First-principles data

[DFT-r2SCAN] trigonal SnNa6Sb (space group P-3m1, No. 164), element: Sn: span of ¹¹⁹Sn chemical isomer shifts among the tin sites = 0.00 mm/s, ¹¹⁹Sn QS = 1.47 mm/s
[DFT-r2SCAN] monoclinic SnCs2H2Cl4 (space group C2/m, No. 12), element: Sn: span of ¹¹⁹Sn chemical isomer shifts among the tin sites = 0.00 mm/s, ¹¹⁹Sn QS = 4.40 mm/s